Relaxed structures from a DFT study of the etch step *MoI2 + *I → MoI3(g) (the Mo is an adatom, and takes I from the terrace) on Mo(110) with 3.6 I per nm² on its terrace

They can include metastable forms and reference structures, such as a clean host or a free molecule. Learned potentials proposed many of the starting structures, and made any amorphous part.

A molecule (3 I and 1 Mo atoms, net moment 3 μB), relaxed in r2SCAN+rVV10:
4
pbc="F F F"
Mo 0.001 0.001 -0.009
I -2.376 -0.93 -0.415
I 2.018 -1.612 0.108
I 0.357 2.541 0.316
